crystal & case & method & remark & result \\
\hline
pair of neutral Be and La atoms in vacuum & lowest potential curve found, separated-atom asymptote set to zero & scalar-relativistic r²SCAN & not checked against measurements; r2SCAN's free La atom has a configuration that isn't the lowest in CCSD(T) & E$_{int}$ at R = 1.3 Å 15.22 eV; E$_{int}$ at R = 1.4 Å 9.998 eV; E$_{int}$ at R = 1.5 Å 6.650 eV; E$_{int}$ at R = 1.6 Å 4.540 eV; E$_{int}$ at R = 1.8 Å 1.919 eV; E$_{int}$ at R = 2 Å 0.369 eV \\
pair of neutral Li and N atoms in vacuum & lowest potential curve found, separated-atom asymptote set to zero & scalar-relativistic CCSD(T) & not checked against measurements & E$_{int}$ at R = 0.25 Å 368.6 eV; E$_{int}$ at R = 0.3 Å 243.4 eV; E$_{int}$ at R = 0.35 Å 165.5 eV; E$_{int}$ at R = 0.4 Å 115.6 eV; E$_{int}$ at R = 0.45 Å 82.87 eV; E$_{int}$ at R = 0.5 Å 61.03 eV \\
pair of neutral F and Ir atoms in vacuum & lowest potential curve found, separated-atom asymptote set to zero & scalar-relativistic LDA & not checked against measurements & E$_{int}$ at R = 0.2 Å 10760.6 eV; E$_{int}$ at R = 0.25 Å 6630.1 eV; E$_{int}$ at R = 0.3 Å 4265.8 eV; E$_{int}$ at R = 0.35 Å 2839.6 eV; E$_{int}$ at R = 0.4 Å 1964.9 eV; E$_{int}$ at R = 0.45 Å 1401.2 eV \\
an isolated pair of neutral Sn and Xe atoms & lowest electronic state found, relative to the separate atoms & scalar-relativistic CCSD(T) & not checked against measurements & E$_{int}$ at R = 0.8 Å 782.0 eV; E$_{int}$ at R = 0.9 Å 499.5 eV; E$_{int}$ at R = 1 Å 320.0 eV; E$_{int}$ at R = 1.1 Å 209.0 eV; E$_{int}$ at R = 1.2 Å 140.1 eV; E$_{int}$ at R = 1.3 Å 96.26 eV \\
pair of neutral Ni and W atoms in vacuum & lowest potential curve found, separated-atom asymptote set to zero & scalar-relativistic PBE0 & not checked against measurements & E$_{int}$ at R = 0.8 Å 397.6 eV; E$_{int}$ at R = 0.9 Å 229.3 eV \\
pair of neutral Cu and Lu atoms in vacuum & lowest potential curve found, separated-atom asymptote set to zero & scalar-relativistic LDA & not checked against measurements & E$_{int}$ at R = 0.8 Å 394.2 eV; E$_{int}$ at R = 0.9 Å 228.8 eV; E$_{int}$ at R = 1 Å 137.0 eV; E$_{int}$ at R = 1.1 Å 83.13 eV; E$_{int}$ at R = 1.2 Å 50.45 eV; E$_{int}$ at R = 1.3 Å 30.46 eV \\
pair of neutral Ge and Ru atoms in vacuum & lowest potential curve found, separated-atom asymptote set to zero & scalar-relativistic r²SCAN & not checked against measurements & E$_{int}$ at R = 1.3 Å 36.15 eV; E$_{int}$ at R = 1.4 Å 21.30 eV; E$_{int}$ at R = 1.5 Å 11.86 eV; E$_{int}$ at R = 1.6 Å 5.539 eV; E$_{int}$ at R = 1.8 Å -0.917 eV; E$_{int}$ at R = 2 Å -3.149 eV \\
pair of neutral Ag and Sn atoms in vacuum & lowest potential curve found, separated-atom asymptote set to zero & scalar-relativistic ωB97M-V & not checked against measurements & E$_{int}$ at R = 0.8 Å 656.3 eV; E$_{int}$ at R = 0.9 Å 413.2 eV; E$_{int}$ at R = 1 Å 267.3 eV; E$_{int}$ at R = 1.1 Å 175.4 eV; E$_{int}$ at R = 1.2 Å 113.9 eV; E$_{int}$ at R = 1.3 Å 72.87 eV \\
an isolated pair of neutral Sn and Re atoms & lowest electronic state found, relative to the separate atoms & scalar-relativistic Hartree-Fock & not checked against measurements & E$_{int}$ at R = 0.9 Å 461.3 eV; E$_{int}$ at R = 1 Å 293.5 eV \\
pair of neutral Zr and I atoms in vacuum & lowest potential curve found, separated-atom asymptote set to zero & scalar-relativistic LDA & not checked against measurements & E$_{int}$ at R = 2.4 Å -3.955 eV \\
pair of neutral Cu and In atoms in vacuum & lowest potential curve found, separated-atom asymptote set to zero & scalar-relativistic LDA & not checked against measurements & E$_{int}$ at R = 1.3 Å 38.11 eV; E$_{int}$ at R = 1.4 Å 23.51 eV; E$_{int}$ at R = 1.5 Å 13.95 eV; E$_{int}$ at R = 1.6 Å 7.766 eV; E$_{int}$ at R = 1.8 Å 1.158 eV; E$_{int}$ at R = 2 Å -1.588 eV \\
pair of neutral Ga and Au atoms in vacuum & lowest potential curve found, separated-atom asymptote set to zero & scalar-relativistic LDA & not checked against measurements & E$_{int}$ at R = 0.35 Å 8461.3 eV; E$_{int}$ at R = 0.4 Å 5785.6 eV; E$_{int}$ at R = 0.45 Å 4083.7 eV; E$_{int}$ at R = 0.5 Å 2929.0 eV; E$_{int}$ at R = 0.6 Å 1534.3 eV; E$_{int}$ at R = 0.7 Å 850.8 eV \\